formula; space group; system; theory; remark; result
zinc blende GaP; F-43m; Pd-for-Ga substitution, charge 0, spin 3/2, about Td symmetry, nucleus: Ga with 4 P at 2.36 Å, 6.67 Å from the atom with the most spin, mean of 12 alike; HSE06; the ground state is unsure; "integrated spin magnetization in the atom's Voronoi volume -0.001 electrons; p-projected spin magnetization within the atom's PAW sphere -0.001 electrons"
a free-standing (001) film of 6 cation layers cut from monoclinic (P21/c) ZrO2; -; 2×1 cell, bare, doped with 2 Sc for Zr and 1 O vacancy per 54 Å² cell, dopants in the middle layers; one-shot HSE06 on r2SCAN+rVV10 orbitals and geometries; "not checked against measurements; the doped film is only metastable; the k-mesh can miss a band edge"; "ionization energy of the surface with the higher vacuum level 8.87 eV; ionization potential (IP) at the face with the lower vacuum level 8.63 eV; electron affinity of the surface with the higher vacuum level 3.65 eV; electron affinity of the surface with the lower vacuum level 3.41 eV; calculated E_gap (counting any surface states) 5.22 eV"
β-Si3N4(0001) with 6.0 Cl and 6.0 NH per nm²; -; "etch step (*N)SiCl3 + HCl(g) → *NH + SiCl4(g) (HCl breaking the last Si-N back bond; once the site has reacted with 2 HCl), 1.50 nm² cell"; rev-vdW-DF2//r2SCAN+rVV10; "not checked against measurements; includes the strain of a crowded layer"; "adsorption energy ΔE_ads of the unreacted species (more negative = more strongly bound) -0.16 eV; relative energy of the separated products (separated reactants = 0) -0.97 eV; adsorbed product complex energy with respect to the isolated reactants -1.40 eV; desorption energy E_des of the volatile product 0.43 eV"
Si(111), with one CH3 on each top Si atom; -; "O atom (bonded to 2 Si of the surface; one of 2 alike) of reacted RuO4 (split into HORu (with H from the slab, on C) and 3 × O (on Si)), coverage 0.87 per nm²"; HSE06 ΔSCF on r2SCAN+rVV10 geometries; "its lab check passed, but had no case like this; other products may be lower"; EB(O 1s) (adsorbate-free surface E_vac = 0, calibrated to one experimental line) 534.90 eV
IrSi; Pnma; isostructural with MnP, with b the shortest axis and c the longest; r2SCAN; -; "Bader charge of Si on the site beside 6 Ir and 2 Si 1.30 e; Bader charge of Ir on the site beside 6 Si and 2 Ir -1.30 e"
F interstitial in amorphous InGaZnO4 (cooling rate 3 K/ps); -; site where it relaxes to a fluoride ion at charge -1, F bonded to Ga at 2.00 Å, Zn at 2.13 Å, In at 2.30 Å, EF at the conduction band bottom, against ½F2; DD-PBE0; "a learned potential made the glass; not checked against measurements; one site in one model; includes a lasting rearrangement of the glass"; defect formation energy, q = -1 -3.79 eV
sphalerite-structure GaN:(Li,Nb) with 16.7 at.% Li and 16.7 at.% Nb relative to all cations; -; zero stress, one Ga32Li8Nb8N48 special quasirandom structure (SQS); LDA; not checked against measurements; a 4.518 Å
amorphous In-Ga-Zn oxide (In:Ga:Zn = 5:1:3); -; "In atom (bonded to 6 O; to 5 O without the defect; 3.72 Å from the defect) at an O vacancy (charge +2; the missing O was bonded to 2 In and 2 Zn; nearest metals Zn at 2.4 Å, In at 2.6 Å, Zn at 2.6 Å, In at 2.7 Å and In at 3.3 Å)"; r2SCAN; "not checked against measurements; a learned potential made the glass; includes a lasting rearrangement of the glass; without the cell's charged background, about 0.2 eV higher per unit of positive charge; with the core hole its sign may differ"; "initial-state In 1s core-level shift (CLS) from the mean In binding energy in the defect-free film -0.03 eV; In 1s binding energy shift in the initial-state approximation, relative to the same atom without the defect -0.20 eV"
B at the Σ3 (112)[1-10] CTB in BCC W; -; interstitial site, solute coverage 1.36 atoms/nm²; PBEsol + SOC + Landauer transport; "the same calculation in r2SCAN missed its lab check on pure metals' clean boundaries; may not be converged"; "additional specific resistance due to the solute -0.030 fΩ m²; resistance-area product 1.15 fΩ m²; average electron reflection coefficient 47.5 %; Landauer G/A 0.4110 ×10¹⁵ S/m²"
monoclinic ZrO2; -; complex of a Hf-for-Zr substitution and a Ta-for-Zr substitution, charge 0, spin 1/2, about C1 symmetry, nucleus: O with 1 Ta at 2.12 Å, 1 Hf at 2.16 Å and 2 Zr at 2.26 to 2.28 Å, 2.12 Å from the atom with the most spin; HSE06; -; "smallest-magnitude principal value of the ¹⁷O hyperfine tensor 3.75 MHz; ¹⁷O HFC principal value Aii (second largest in magnitude) -4.17 MHz; oxygen-17 hyperfine interaction tensor eigenvalue farthest from zero 5.01 MHz; core-polarisation term of the isotropic ¹⁷O HFCC 0.74 MHz"
bare Cu(111) plus 9.1 Cl/nm²; -; one impact of a neutral 15 eV Ar atom, normal-incidence trajectory aimed 0.1 Å off the centre of the widest gap between topmost atoms, 0.09 Å from Cu 0.5 Å below the top and 1.39 Å from Cu 2.5 Å below the top, slab at 0 K; r2SCAN molecular dynamics; "the adsorbed layer starts crowded, so much of this may come from its strain's release; one trajectory, not a mean"; "final kinetic energy Ek of the atoms left behind after a 193 fs simulation 4.53 eV; ΔPE at the last time step (193 fs) 4.99 eV; cumulative energy removed by heat-bath damping at the end of the run (t = 193 fs) 3.11 eV"
amorphous-phase HfF4; -; reaction Hf(Me2amd)2* + F* + H(Me2amd)(g) → Hf(Me2amd)3* + HF(g) (Me2amd = N,N'-dimethylacetamidinate) at a top Hf atom (originally bonded to 6 F), 1.39 nm² supercell; rev-vdW-DF2//r2SCAN+rVV10; "not checked against measurements; a state may be metastable; one site of one small amorphous model"; ligand-uptake reaction energy 0.78 eV
MgO; Fm-3m; Nb on Mg's site, net spin 2 μB at charge +1 and 3 μB at charge 0; HISS; such values missed their lab check; emission linewidth at 0 K for electron capture by the +1 charge state 0.78 eV
product-side complex on the gas-phase ligand-exchange pathway from RuHCl(CO)3 + SiH4 to RuH2(CO)3 + SiH3Cl; -; multiplicity: singlet; PBE0-D3(BJ)//ωB97X-D3(BJ); not checked against measurements; H − H(separated reactants) at 298 K -100.0 kJ/mol
amorphous In-Zn mixed oxide with a molar In-to-Zn ratio of 1:3; -; "H atom (of a hydroxyl; nearest O at 1.033 and 1.47 Å; its O has Zn at 1.99 Å (which has 4 O), Zn at 1.99 Å (4 O), Zn at 1.99 Å (4 O)) at interstitial H (charge +1; as a hydroxyl; nearest metals Zn at 2.4 Å, Zn at 2.4 Å, Zn at 2.5 Å, Zn at 2.5 Å and In at 3.0 Å)"; r2SCAN; "such values missed their lab check, which had only other elements; a learned potential made the glass; includes a lasting rearrangement of the glass"; "²H quadrupolar coupling constant (C_Q) 0.127 MHz; asymmetry parameter of the nuclear quadrupole interaction 0.12"
gas-phase dissociation Ge(MeCp)2⁺ (rearranged) → Ge(MeCp) + MeCp⁺; -; -; ωB97M-V//ωB97X-D3(BJ); "not checked against measurements; a ground state's spin is unsure"; ΔE of dissociation at 0 K 3.85 eV
aqueous [Ce(NO2)(H2O)7]²⁺; -; "distorted capped square antiprismatic, doublet, ligand bound by 2 O; ligand, in any protonation state: nitrite"; B3LYP-D4/C-PCM with no outer waters; -; largest harmonic wavenumber 3836 1/cm
alpha-Al2O3; R-3c; complex of a Ca-for-Al substitution and a Si-for-Al substitution, charge +2, spin 1, about C1 symmetry, nucleus: O with 4 Al at 1.87 to 2.20 Å and 1 O at 2.15 Å, with the most spin; HSE06; -; "¹⁷O isotropic hyperfine coupling constant -27.9 MHz; A_dip(¹⁷O) (A∥ = A_iso + 2A_dip) -44.1 MHz; ¹⁷O quadrupolar coupling constant CQ -9.32 MHz; nuclear quadrupole coupling asymmetry η 0.36; integrated spin magnetization in the atom's Voronoi volume 0.539 electrons; s-projected spin magnetization within the atom's PAW sphere 0.011 electrons"
Si–Ge bond oxidation reaction between SiH3-GeH3 (cluster representation of SiGe) and the aqueous H2O2/HF system; -; +3 explicit H2O, [preassociated etchant] = 1 M, stepwise oxidation; PBE0-D3(BJ)/SMD//B3LYP-D4; "this method missed its lab check; ωB97M-V's barriers for Ge and SiGe are far above those from measured etch rates"; "Gibbs free energy of activation ΔG‡ at 25 °C for the greatest climb from the reactants or any previously reached minimum 116.1 kJ/mol; log10 k (Eyring, per bond, k in s⁻¹, 25 °C, 1 M preassociated etchant) -7.6"
α-cristobalite SiO2(101) surface with 4.9 single silanol groups per nm²; -; "C atom (in C12H29O4Zr; bonded to H, O and 2 C; C-O 1.40 Å, C-C 1.52 Å; one of 3 alike) of reacted Zr(OiPr)4 (turned into C12H29O4Zr (with H from the slab, on O)), 0.61 nm⁻² coverage"; r2SCAN on r2SCAN+rVV10 geometries; other products may be lower; "ground-state Bader charge of C 0.59 e; Bader charge on C in the core-hole state, including the charge of the hole -0.50 e; Bader electrons gained by the adsorbate upon core-hole creation (overestimates the charge transfer) 0.10; spread of the C 1s initial-state shifts across like atoms (highest minus lowest) 0.22 eV"
HfZrO4; Pc; C-for-O substitution, polar o-phase, alternating Hf/Zr (001) layers, q = +3, 4-coordinate O site, defect point group C1; HSE06 at r2SCAN's lattice; -; interatomic distance d_C–O from the defect C, averaged over 2 adjacent O atoms 1.381 Å
gas-phase ion-pair formation e⁻ + Co(vtms)(CO)(NO) → Co(CO)(NO)⁻ + SiMe3(vinyl)⁺ + e⁻; -; vtms: vinyltrimethylsilane; B2GP-PLYP-D3(BJ)//ωB97X-D3(BJ); not checked against measurements; thermodynamic energy threshold E_thr at 0 K 9.32 eV
α-AlF3(01-12) at its fivefold site; -; ligand transfer F* + CCl4 → Cl* + CFCl3, which hands Cl to a top Al atom (originally bonded to 5 F), 1.92 nm² cell; r2SCAN+rVV10; not checked against measurements; "adsorption energy E_ads prior to reaction, with negative values for exothermic adsorption -0.69 eV; final-state energy before desorption, relative to the separated reactants -0.21 eV"
gaseous WCl5(SMe); -; name: pentachloro(methanethiolato)tungsten; G0W0@ωB97X-D3(BJ)//ωB97X-D3(BJ); not checked against measurements; binding energy of occupied level 19, counted from the highest, with levels of like energy grouped 25.8 eV